crystal  system  functional  remark  avg. bond length (stretching bonds) [Å]  Cartesian force constant of the bonded pair projected onto the bond axis [eV/Å²]  fraction of the band's vibrational character from the assigned motion [%]
alpha-cristobalite SiO2 (101) surface carrying 4.9 × 10¹⁴ single silanols/cm²  band of the symmetric C-H stretch of CH2 bonded to two C (mixed with the C-H stretch of CH bonded to two C and Ir; the higher in wavenumber of 2 such; 2 modes per cell) at the reacting site after the step O-H* + Ir(EtCp)(cod) → O-Ir(cod)* + EtCpH (cod = 1,5-cyclooctadiene), lateral cell size 1.6 nm²  r²SCAN+rVV10  the product may have lower forms  1.094  29.4  78